Formula & Case & Functional & Remark & 0 K thermochemical limit for the reaction [eV] \\
\hline
the gas-phase dissociative ionization e⁻ + Ru(OH)2 → Ru(OH)⁺ + OH + 2 e⁻ & - & CCSD(T)//ωB97X-D3(BJ) & not checked against measurements & 11.74 \\
gas-phase ion-pair formation e⁻ + FeCp(NH2) → Fe(NH2)⁺ + Cp⁻ + e⁻ & - & r²SCAN-D4//ωB97X-D3(BJ) & not checked against measurements & 9.06 \\
the gas-phase dissociative ionization e⁻ + Ge(GeH3)Cl3 → GeCl3⁺ + GeH3 + 2 e⁻ & - & ωB97M-V//ωB97X-D3(BJ) & not checked against measurements & 11.31 \\
gas-phase dissociative ionization e⁻ + Sb(OEt)3 → Sb(OEt)2 + OEt⁺ (rearranged) + 2 e⁻ & - & B2GP-PLYP-D3(BJ)//ωB97X-D3(BJ) & not checked against measurements & 9.57 \\
Cl-loss channel forming MoBr$_{3}$⁻ in DEA to gaseous MoClBr$_{3}$ & - & r²SCAN-D4//ωB97X-D3(BJ) & not checked against measurements & 1.17 \\
gas-phase dissociative ionization e⁻ + CH2=NH → H2CN⁺ (rearranged) + H + 2 e⁻ & parent molecule: methanimine & ωB97M-V//ωB97X-D3(BJ) & - & 11.09 \\
gas-phase DEA channel CF$_{3}$COOH + e⁻ → CF$_{3}$⁻ + HOCO & parent molecule: trifluoroacetic acid & PBE0-D3(BJ)//ωB97X-D3(BJ) & not checked against measurements & 2.21 \\
gas-phase dissociative ionization e⁻ + CuCl(SMe2) → Cu(SMe2)⁺ + Cl + 2 e⁻ & - & r²SCAN-D4//ωB97X-D3(BJ) & not checked against measurements & 10.88 \\
gas-phase dissociative ionization e⁻ + WOF4(NHMe2) → WF4(NHMe2)⁺ + O + 2 e⁻ & - & PBE0-D3(BJ)//ωB97X-D3(BJ) & not checked against measurements & 14.18 \\
electron-induced dipolar dissociation of gaseous AlH(OH) into AlH⁺ and OH⁻ & - & CCSD(T)//ωB97X-D3(BJ) & not checked against measurements & 10.52 \\
the gas-phase dissociative ionization e⁻ + Ga(hfac) → Ga⁺ + hfac + 2 e⁻ & hfac: hexafluoroacetylacetonato & ωB97M-V//ωB97X-D3(BJ) & not checked against measurements & 10.49 \\
the gas-phase dissociative ionization e⁻ + SiH2(NMe3) → SiH2 + NMe3⁺ + 2 e⁻ & - & PBE0-D3(BJ)//ωB97X-D3(BJ) & not checked against measurements & 9.02 \\
the gas-phase dissociative ionization e⁻ + VCp → V + Cp⁺ + 2 e⁻ & - & r²SCAN-D4//ωB97X-D3(BJ) & not checked against measurements; a ground state's spin is unsure & 12.20 \\
gas-phase ion-pair formation e⁻ + PhCHO → Ph⁻ + HCO⁺ + e⁻ & parent molecule: benzaldehyde & CCSD(T)//ωB97X-D3(BJ) & not checked against measurements & 11.22 \\
gas-phase ion-pair formation e⁻ + Mo(cod)(CO)4 → Mo(cod)(CO)3⁻ + CO⁺ + e⁻ & cod: 1,5-cyclooctadiene & PBE0-D3(BJ)//ωB97X-D3(BJ) & not checked against measurements & 14.17 \\
gas-phase dissociative ionization e⁻ + SnH3(vinyl) → SnH3 + C2H3⁺ + 2 e⁻ & - & r²SCAN-D4//ωB97X-D3(BJ) & not checked against measurements & 11.69 \\